Simulation summary

At the r2SCAN+rVV10 level, TaV₂Se₄S₂ in P3m1 shows a plasma frequency ωp of 1.27 eV, a root-mean-square Fermi velocity of 2.39 ×10⁵ m/s, a ρ·λ of 83.5 ×10⁻¹⁶ Ω m², a lowest plasma frequency ωp of 0.28 eV, a largest intraband plasma frequency of 1.54 eV and a product of bulk resistivity and mean free path (ρ0λ) along the optimal axis of 57.5 ×10⁻¹⁶ Ω m².
At the r2SCAN level, NiPtCuZn in F-43m shows a plasma frequency ωp of 5.43 eV, a root-mean-square Fermi velocity of 8.51 ×10⁵ m/s and a ρ·λ of 14.2 ×10⁻¹⁶ Ω m².
At the r2SCAN+rVV10 level, BiSc₆Te₅ in C2/m shows a plasma frequency ωp of 4.01 eV, a root-mean-square Fermi velocity of 4.87 ×10⁵ m/s, a ρ·λ of 15.8 ×10⁻¹⁶ Ω m², a lowest plasma frequency ωp of 3.66 eV, a largest intraband plasma frequency of 4.22 eV and a product of bulk resistivity and mean free path (ρ0λ) along the optimal axis of 14.6 ×10⁻¹⁶ Ω m².
According to r2SCAN, ScRu₄Sn₆ in I-42m has a plasma frequency ωp of 1.49 eV, a root-mean-square Fermi velocity of 1.55 ×10⁵ m/s, a ρ·λ of 39.1 ×10⁻¹⁶ Ω m², a lowest plasma frequency ωp of 1.38 eV, a largest intraband plasma frequency of 1.55 eV and a product of bulk resistivity and mean free path (ρ0λ) along the optimal axis of 38.3 ×10⁻¹⁶ Ω m².
At the r2SCAN level, CaSc₂ in P4/nmm shows a plasma frequency ωp of 1.82 eV, a root-mean-square Fermi velocity of 2.04 ×10⁵ m/s, a ρ·λ of 33.2 ×10⁻¹⁶ Ω m², a lowest plasma frequency ωp of 1.31 eV, a largest intraband plasma frequency of 2.03 eV and a product of bulk resistivity and mean free path (ρ0λ) along the optimal axis of 26.0 ×10⁻¹⁶ Ω m².
According to r2SCAN+rVV10, Tl₂Sn₃Se₆ in C2/m has a plasma frequency ωp of 2.35 eV, a root-mean-square Fermi velocity of 3.36 ×10⁵ m/s, a ρ·λ of 32.0 ×10⁻¹⁶ Ω m², a lowest plasma frequency ωp of 2.02 eV, a largest intraband plasma frequency of 2.81 eV and a product of bulk resistivity and mean free path (ρ0λ) along the optimal axis of 22.8 ×10⁻¹⁶ Ω m².
At the r2SCAN level, NbV₅Ru₆ in Cmmm shows a plasma frequency ωp of 4.46 eV, a root-mean-square Fermi velocity of 3.22 ×10⁵ m/s, a ρ·λ of 9.34 ×10⁻¹⁶ Ω m², a lowest plasma frequency ωp of 4.21 eV, a largest intraband plasma frequency of 4.68 eV and a product of bulk resistivity and mean free path (ρ0λ) along the optimal axis of 8.46 ×10⁻¹⁶ Ω m².
According to r2SCAN, Sc₂TeSe in P6₃/mmc has a plasma frequency ωp of 2.31 eV, a root-mean-square Fermi velocity of 3.50 ×10⁵ m/s, a ρ·λ of 37.0 ×10⁻¹⁶ Ω m², a lowest plasma frequency ωp of 1.59 eV, a largest intraband plasma frequency of 2.60 eV and a product of bulk resistivity and mean free path (ρ0λ) along the optimal axis of 30.3 ×10⁻¹⁶ Ω m².
At the r2SCAN+rVV10 level, Sn₃SbTe₂ in I4mm shows a plasma frequency ωp of 4.02 eV, a root-mean-square Fermi velocity of 7.55 ×10⁵ m/s, a ρ·λ of 25.0 ×10⁻¹⁶ Ω m², a lowest plasma frequency ωp of 3.01 eV, a largest intraband plasma frequency of 4.44 eV and a product of bulk resistivity and mean free path (ρ0λ) along the optimal axis of 21.2 ×10⁻¹⁶ Ω m².
According to r2SCAN, CaCo₂B₂ in Fddd has a plasma frequency ωp of 2.04 eV, a root-mean-square Fermi velocity of 3.05 ×10⁵ m/s, a ρ·λ of 38.6 ×10⁻¹⁶ Ω m², a lowest plasma frequency ωp of 1.57 eV, a largest intraband plasma frequency of 2.35 eV and a product of bulk resistivity and mean free path (ρ0λ) along the optimal axis of 29.0 ×10⁻¹⁶ Ω m².
According to r2SCAN, Ho5Ni2Sb in I4/mcm has a plasma frequency ωp of 2.12 eV, a root-mean-square Fermi velocity of 2.29 ×10⁵ m/s, a ρ·λ of 27.4 ×10⁻¹⁶ Ω m², a lowest plasma frequency ωp of 2.06 eV, a largest intraband plasma frequency of 2.23 eV and a product of bulk resistivity and mean free path (ρ0λ) along the optimal axis of 26.4 ×10⁻¹⁶ Ω m².
According to r2SCAN, Y₂MgCu₃Ga₄ in P-4m2 has a plasma frequency ωp of 5.47 eV, a root-mean-square Fermi velocity of 6.58 ×10⁵ m/s, a ρ·λ of 11.4 ×10⁻¹⁶ Ω m², a lowest plasma frequency ωp of 4.54 eV, a largest intraband plasma frequency of 5.88 eV and a product of bulk resistivity and mean free path (ρ0λ) along the optimal axis of 9.83 ×10⁻¹⁶ Ω m².